Computed values

[HSE06] SrSiO3 (No. 166): average electron effective mass = 0.43 mₑ